Simulation summary

ZrNi3Zn9 intermetallic (#12) was studied in r²SCAN, where its elastic constant (C11) equals 227 GPa, its elastic constant (C12) equals 74.2 GPa, its elastic constant (C13) equals 77.3 GPa, its elastic constant (C22) equals 200 GPa, its elastic constant (C23) equals 120 GPa and its elastic constant (C33) equals 193 GPa. Ca2RhIrSn4 intermetallic (#38) was studied in r²SCAN, where its colour CIELAB (L*) equals 73, its colour CIELAB (a*) equals 1, its colour CIELAB (b*) equals 0.00 and its colour CIELAB (C*) equals 1. Within r²SCAN, SrRhCu intermetallic (#74) is found to have a states at the Fermi level per eV per atom of its element (Sr 4d) of 0.30, a states at the Fermi level per eV per atom of its element (Rh 4d) of 0.94 and a states at the Fermi level per eV per atom of its element (Cu 3d) of 0.17. CrBAsO (#26) was studied in r²SCAN, where its shear modulus equals 74.6 GPa, its Young's modulus equals 186 GPa, its Poisson ratio equals 0.25, its density equals 5.29 g/cm³, its hydrostatic bulk modulus equals 119 GPa and its universal anisotropy index equals 0.73. Within r2SCAN+U, copper vanadium oxide (Cu2V6O15) (#2) is found to have a states at the Fermi level of 0.14 per eV per atom. Within r²SCAN, TiVIn2 intermetallic (#123) is found to have a largest spin moment within a sphere of 2.40 μB. calcium phosphide (CaP15) (#2) was studied in r2SCAN+rVV10, where its states at the Fermi level per eV per atom of its element (Ca 3d) equals 0.28 and its states at the Fermi level per eV per atom of its element (P 3p) equals 0.21. Within HSE, Ba2TaMoO6 (Fm-3m) is found to have a sizes of the largest moments within atomic spheres (Mo) of 1.64 μB. Ag2SiF6 (#12) was studied in r²SCAN, where its electron density of states mass equals 0.56 m_e, its effective density of conduction states at 300 K equals 1.1e+19 per cm³, its distance to the next conduction band equals 3.62 eV, its hole mass equals 12 m_e, its hole density of states mass equals 11 m_e and its effective density of valence states at 300 K equals 9.3e+20 per cm³. molybdenum oxide (Mo5O14) (#2) was studied in r2SCAN+U, where its distance to the next valence band of its spin equals 0.00 eV. Within r²SCAN, YNiCu2Ga (Imm2) is found to have a mean Bader charge (Y) of 1.75 e, a mean Bader charge (Ni) of -0.78 e, a mean Bader charge (Cu) of -0.47 e and a mean Bader charge (Ga) of -0.03 e. Within r²SCAN, gold gallium chromium sulfide (AuGaCr4S8) (#216) is found to have a mean Bader charge (Au) of 0.24 e, a mean Bader charge (Ga) of 1.33 e, a mean Bader charge (Cr) of 1.40 e and a mean Bader charge (S) of -0.90 e.